At the GGA-PBE level, iridium-site antimony in IrCaBa2O6 (Fm-3m, cubic) (substitution level 1/4) (remark: not the ground state; doubtful) shows a mean density of states in a window of roughly ±0.4 eV centred on E_F of 0.293 states/eV per atom, a net μ_spin per cell of 7.928 μ_B and a largest local spin magnetic moment μ_spin of 1.322 μ_B.

According to PET-MAD-S 1.6 (machine-learned potential), the (11-20) surface of KSr2AsI2 (P-6m2) (6.7 Å film) has a surface energy γ of 0.46 J/m2.

According to GGA-PBEsol, TiNbVTaO8 (Pm) has an enthalpy of formation of -2.79 eV/atom.

According to r2SCAN meta-GGA, Ti2FeS2Se2 (C2/m, monoclinic) has an enthalpy of formation of -1.10 eV/atom.

According to GGA-PBE, Zn4SeTe3 (R3m, rhombohedral) has a calculated width of the largest electronic gap close to E_F of 0.603 eV and a calculated energy of the lowest unoccupied state relative to the highest occupied state of 0.603 eV.

At the GGA-PBEsol level, a ZnMg2(0 0 1) slab (C2/m, monoclinic) (thickness t = 7.1 Å) shows a work function of 3.79 eV.

At the GFN1-xTB (tight binding) level, a neutral O interstitial in Si11C (Cm) (36-atom cell) shows a mean density of states in a window of roughly ±0.4 eV centred on E_F of 0.105 states/eV per atom.

Measurements on GaP (zinc-blende, F-43m) find a surface energy of 1.9 J/m² ((110) face). At the PBEsol+D3(BJ) level, a wurtzite GaP(11-20) slab (thickness t = 9.7 Å) (remark: doubtful: it includes the strain energy of another functional's geometry) shows a surface energy γ of 1.08 J/m2.

According to GGA-PBE, Sn4Se7S (R3m, rhombohedral) has an atomic volume of 27.7 Å³ per atom.

According to DFT-LDA, sulfur-site arsenic (site 2 of 4) in ZrHfS4 (P-3m1, trigonal) (substitution level 1/24) (remark: doubtful) has a net μ_spin per cell of 0.008 μ_B and a largest local spin magnetic moment μ_spin of 0.002 μ_B.

At the DFT-LDA level, a neutral As-on-In antisite in Al3InPAs3 (Amm2) (32-atom cell, from the pure elements) (remark: doubtful: it includes the strain energy of another functional's geometry) shows a formation energy of 1.79 eV.

At the r2SCAN meta-GGA level, TiNbCo6 (P4/mmm) shows a mean density of states in a window of roughly ±0.4 eV centred on E_F of 1.019 states/eV per atom.

According to PW91, an orthorhombic MgSiN2(0 1 0) slab (Pna2_1, orthorhombic) (thickness t = 16.2 Å) has a conduction band minimum below the vacuum level of 2.50 eV.

Experiment gives W (Im-3m) a mean surface energy of 2.8 J/m² (crystal-vapor). At the MEAM (force field) level, a W(1 1 1) slab (Im-3m, cubic) (thickness t = 7.3 Å) shows a surface energy γ of 4.02 J/m2.

According to DFT-LDA, sulfur-site chlorine (next to 1 Mo and 2 Ta) in MoWTa2S8 (Pmm2, orthorhombic) (6.25% Cl-doped) has a mean density of states in a window of roughly ±0.4 eV centred on E_F of 0.331 states/eV per atom.

At the GGA-PBEsol level, a W3Ge2Si4(1 0 0) slab (C2/m, monoclinic) (thickness t = 17.9 Å) shows a mean density of states in a window of roughly ±0.2 eV centred on E_F of 0.277 states/eV per atom.